First-principles data

Formula  Symmetry  Theory  Result
SrScBS$_{4}$  P2$_{1}$/m  DFT (r2SCAN)  hole eff. mass (b direction) 0.32 mₑ; hole effective mass m$_{h}$* at 10° from the (001) normal 1.9 mₑ; valence-band hole effective mass at an angle of 10° to a 4.1 mₑ
CaPtH2F8  C2/m  r²SCAN+rVV10  hole eff. mass (a direction) 4.7 mₑ; hole eff. mass (b direction) 6.3 mₑ
sodium tin iridium sulfide Na$_{2}$SnIr$_{2}$S$_{6}$  C2/m  DFT (r2SCAN)  m* of holes at 8° from the normal to (100) 0.91 mₑ; hole eff. mass (b direction) 1.3 mₑ; effective hole mass along a direction tilted 8° from the c axis 5.8 mₑ
RbInPo2  I4/mcm  r²SCAN+rVV10  m$_{h}$* (ab plane) 0.63 mₑ; m$_{h}$* along c 1.1 mₑ
scandium titanium telluride Sc$_{2}$TiTe$_{4}$  C2/m  r²SCAN+rVV10  valence-band hole effective mass at an angle of 14° to a 0.88 mₑ; hole eff. mass (b direction) 0.90 mₑ; hole effective mass m$_{h}$* at 14° from the (001) normal 1.4 mₑ
calcium tetrafluoroborate  R$\bar{3}$  r²SCAN+rVV10  m$_{h}$* (ab plane) 13 mₑ; m$_{h}$* along c 17 mₑ
manganese vanadium oxide Mn$_{2}$VO$_{5}$  C2/c  r²SCAN+U  hole eff. mass (b direction) 2.5 mₑ; hole effective mass m$_{h}$* at 2° to the [10$\bar{1}$] axis 3.1 mₑ; hole effective mass m$_{h}$* at 7° to the [101] axis 3.7 mₑ
TiWO4  Cmmm  r²SCAN+U  hole eff. mass (b direction) 0.78 mₑ; hole eff. mass (a direction) 1.3 mₑ; m$_{h}$* along c 2.4 mₑ
barium yttrium oxide Ba$_{2}$Y$_{2}$O$_{5}$  C2/m  DFT (r2SCAN)  effective hole mass along a direction tilted 4° from the c axis 0.61 mₑ; hole eff. mass (b direction) 5.0 mₑ; m* of holes at 4° from the normal to (100) 6.2 mₑ
radium zinc arsenide RaZn$_{2}$As$_{2}$  I4/mmm  DFT (r2SCAN)  m$_{h}$* (ab plane) 0.90 mₑ; m$_{h}$* along c 0.16 mₑ
barium iron niobium oxide BaFe$_{2}$Nb$_{4}$O$_{14}$  P$\bar{1}$  r²SCAN+U  valence-band hole effective mass at an angle of 6° to a 9.6 mₑ; effective hole mass along a direction tilted 13° from the c axis 12 mₑ; effective mass of holes at 9° to the ac-plane normal 22 mₑ
rubidium copper magnesium bromide Rb$_{3}$CuMg$_{2}$Br$_{9}$  C2/m  r²SCAN+rVV10  hole eff. mass (b direction) 0.58 mₑ